Simulation summary

Q: What does HSE06 give for Sr3WO6 (space group Cc)?
A: The net spin moment is 0.0 Bohr magnetons per atom.

Q: What does r²SCAN give for hexagonal LiIrGa (space group #194)?
A: The calculated density is 11.64 g/cm^3, the energy above the lowest-energy combination of other phases is 46 meV atom⁻¹, the crystal binding energy relative to isolated atoms is 4.30 eV atom⁻¹ and the DOS at the Fermi level is 0.32 per eV per atom.

Q: What does r²SCAN give for orthorhombic CsIn₃O₅ (space group #62)?
A: The compression modulus is 88 GPa.

Q: What does r²SCAN give for hexagonal pentanickel tetraphosphide (space group #186)?
A: The net spin moment is 0.0 Bohr magnetons per atom.

Q: What does the study of a defect (r2SCAN, against HSE06's band edges) give for Cu at the Ga position (CuGa) in calcium-ferrite-type CaGa₂O₄ (space group #62)?
A: The defect formation energy E_f (E_F at midgap, most favorable chemical potentials) is 0.63 eV.

Q: What does r²SCAN give for tetragonal thallium tetracyanoborate (space group #88)?
A: The net spin moment is 0.0 Bohr magnetons per atom.

Q: What does r²SCAN give for the (33-1) surface of Al5As3Se3 (space group Cm)?
A: The γ_surf is 0.7 J/m^2.

Q: What does HSE06 give for orthorhombic Y₂Ti₃O₉ (space group #62)?
A: The net spin moment is 0.0 Bohr magnetons per atom.

Task: estimate the DD-RSH-CAM with spin-orbit coupling result for Mg3MoN4 (space group Pmn21).
Answer: calculated band-gap energy 5.1 eV

Task: estimate the r²SCAN result for tetragonal strontium peroxide (space group #139).
Answer: energy of the self-trapped hole level above the valence band maximum 2.30 eV and self-trapping energy for holes 0.981 eV

Q: What does HSE06 with spin-orbit coupling where it matters, over all directions give for tetragonal Tl₂HgSnSe₄ (space group #121) (carriers: electrons)?
A: The average electron effective mass is 0.52 m₀.

Q: What does r2SCAN+rVV10 give for triclinic Hg₈Cd₁₅PtSe₁₆S₈ (space group #1) (NM calculation)?
A: The V/N is 27 Å^3/atom.